Computed values

Task: estimate the PBE result for wurtzite MnN.
Answer: calculated E$_{gap}$ 0.00 eV

Task: estimate the optB86b-vdW result for the strontium niobium titanium oxide Sr$_2$NbTiO$_6$ (P4/mmm) (-1% axial strain in the [001] direction).
Answer: N(E) within ~0.2 eV of E$_F$ 0.205 states/eV per atom

Q: What does r²SCAN give for the potassium zinc oxide K$_2$Zn$_6$O$_7$ (P4$_2$/mnm) (remark: doubtful: the cells may differ in a second way, such as a distortion that only some of them made, so their differences needn't come from the stated change)?
A: The hole eff. mass (directional harmonic avg.) is 1.398 mₑ.

Task: estimate the PBE result for the titanium vanadium oxide TiVO$_3$ (R-3) (remark: not the ground state).
Answer: V/N 10.3 Å³ per atom

Q: What does GFN1-xTB (tight binding) give for the tin silicide SnSi$_3$ (P3m1) (lattice fixed to that of GeSi$_3$)?
A: The c$_{11}$ is 145.2 GPa, the c$_{12}$ is 87.27 GPa, the c$_{13}$ is 75.32 GPa, the c$_{33}$ is 184.3 GPa and the c$_{44}$ is -5.46 GPa.

Q: What does PET-OMAD-S (machine-learned potential) give for Ag$_2$YPS$_4$ (C2/m)?
A: The Hill-averaged shear modulus G$_H$ is 23.27 GPa, the Young's modulus (Voigt–Reuss–Hill average) is 63.42 GPa, the polycrystalline Poisson's ratio ν (Hill average) is 0.362, the longitudinal wave speed c$_L$ in a polycrystal is 4.549 km s⁻¹, the transverse elastic wave velocity in the polycrystal is 2.113 km s⁻¹ and the Debye temperature Θ$_D$ from the average sound velocity is 268.0 K.

Q: What does rev-vdW-DF2 give for the cadmium tin zinc oxide CdSn$_3$Zn$_2$O$_6$ (P4mm)?
A: The V/N is 17.2 Å³ per atom.

Q: What does PBE+D3(BJ) give for the tantalum tungsten molybdenum sulfide TaW$_2$MoS$_8$ (P-6m2) (biaxially strained by +0.5% in the (0001) plane)?
A: The N(E) within ~0.4 eV of E$_F$ is 0.174 states/eV per atom, the E$_{strain}$ is 0.648 meV per atom and the direction-averaged in-plane stress σ$_{ip}$ (positive for tension) is 1.409 GPa.

Q: What does rVV10 give for Ge$_2$Sc$_2$Te$_5$ (P-3m1)?
A: The V/N is 29.8 Å³ per atom.

Q: What does PBEsol give for VCr3B3C (Amm2) (+0.8% biaxial strain in the (001) plane)?
A: The lattice parameter a is 5.811 Å, the cell length b is 2.958 Å, the lattice parameter c is 7.695 Å, the crystallographic density D$_x$ is 6.312 g/cm³, the average nearest-neighbour interatomic distance is 1.944 Å and the smallest first-neighbour distance of vanadium is 2.166 Å.

Task: estimate the PW91 result for the Cu-Zn compound Cu$_7$Zn (P2/m) (biaxially strained by +0.8% in the (001) plane).
Answer: D(E$_F$) 0.286 states/eV per atom

Q: What does PBE give for orthorhombic tridymite (SiO$_2$) (C222$_1$) (+1.5% axial strain in the [100] direction)?
A: The E$_{strain}$ is 0.449 meV per atom and the σ (uniaxial, tension positive) is 0.900 GPa.